compound; space group; case; method; remark; result
V3FeAl2C2; P3m1; +2% biaxial strain in the (0001) plane; LDA; -; "density of states within about 0.2 eV of the Fermi level 0.540 states/eV per atom; spin polarisation near the Fermi level -20.21 %; largest spin moment on one atom 1.463 μB"
Ti₃S; P6₃22, no. 182; -; r²SCAN; doubtful: the average over energy may be far from the value at the Fermi level itself, and can even change the other way; density of states within about 0.2 eV of the Fermi level 0.674 states/eV per atom
Rb₂LiCdF₆; Fm-3m, no. 225; -1% biaxial strain in the (001) plane; GGA-PBEsol; -; "density of states within about 0.2 eV of the Fermi level 0.735 states/eV per atom; energy relative to the unstrained cell 0.893 meV/atom; mean in-plane stress, positive in tension -0.700 GPa"
HfWTi₃C₅; R3m, no. 160; at 6 GPa; r²SCAN; -; density of states within about 0.2 eV of the Fermi level 0.214 states/eV per atom
Zr3Se; Cmcm; +1.5% uniaxial strain along [010]; GFN1-xTB (tight binding); -; density of states within about 0.2 eV of the Fermi level 3.131 states/eV per atom
I; I4/mmm, no. 139; at 6 GPa; PBEsol+D3(BJ); -; "density of states within about 0.2 eV of the Fermi level 0.437 states/eV per atom; mean Fermi velocity 13.54 10⁵ m/s"
ordered CuVSe₁.₅S₁.₅; Pm, no. 6; +0.75% uniaxial strain along [001]; r2SCAN+D3(BJ); -; "density of states within about 0.2 eV of the Fermi level 0.544 states/eV per atom; energy relative to the unstrained cell 0.199 meV/atom; uniaxial stress, positive in tension 0.551 GPa"
ordered SrPd₂As₁.₅Sb₀.₅; P-4m2, no. 115; -; HSE; -; density of states within about 0.2 eV of the Fermi level 0.371 states/eV per atom
MnFePt₂Ni₄; Pmm2, no. 25; +1.6% biaxial strain in the (001) plane, other dimensions held; r²SCAN; -; "density of states within about 0.2 eV of the Fermi level 0.481 states/eV per atom; spin polarisation near the Fermi level -39.04 %; largest spin moment on one atom 3.776 μB"
Pb₂CuO₂Cl₂; I4/mmm, no. 139; -; GGA-PBEsol; -; density of states within about 0.2 eV of the Fermi level 0.154 states/eV per atom
V₂GaC; P6₃/mmc, no. 194; -; rev-vdW-DF2; -; density of states within about 0.2 eV of the Fermi level 0.585 states/eV per atom
Co₃Ni; P-6m2, no. 187; -; LDA; -; "density of states within about 0.2 eV of the Fermi level 1.007 states/eV per atom; mean Fermi velocity 2.920 10⁵ m/s; spin polarisation near the Fermi level -59.24 %; largest spin moment on one atom 1.517 μB"